[r2SCAN+rVV10] M-phase (P21/c) Hf0.5Zr0.5O2 (011) film with 8 layers of metal ions and vacuum on both sides, alternate-plane Hf/Zr ordering, ε_biaxial = +3%, bare surfaces (remark: not checked against measurements): average Bader charge on the cations of cation plane 7, counting from the surface of higher vacuum energy = 2.66 e, average Bader charge on the cations of cation plane 8, counting from the surface of higher vacuum energy = 2.59 e
[r2SCAN+rVV10] freestanding (101)-oriented ZrO2 thin film 8 cation layers thick, cut from the ferroelectric orthorhombic Pca2_1 phase, polarization along c, H2O adsorbed on both sides, 5 per side per 37 Å² surface cell (remark: not checked against measurements; it may have no barrier to the lower form; only metastable): mean cation q_Bader (cation layer 7 from the +P face) = 2.70 e, mean cation q_Bader (cation layer 8 from the +P face) = 2.71 e